First-principles data

* MgPt6Cu (space group Fm-3m, #225): PET-OMAD-S (machine-learned potential) bulk modulus K 208 GPa
* CdAg2SnS4 (space group I-4, #82): DFT-PBEsol formation energy per atom -0.4 eV per atom [experimental value: CdAg2SnS4 (phase not stated): formation enthalpy = -383.3 kJ/mol (298 K)]